[MACE-MPA-0 (machine-learned potential)] orthorhombic Pb2SnSTeSe (Cmcm, orthorhombic) (remark: doubtful: the cell and its end members may not have kept one structure): Pb2SnSSe2–Pb2SnSTe2 mixing energy (I4/mmm endmembers as reference) = 13.57 meV atom⁻¹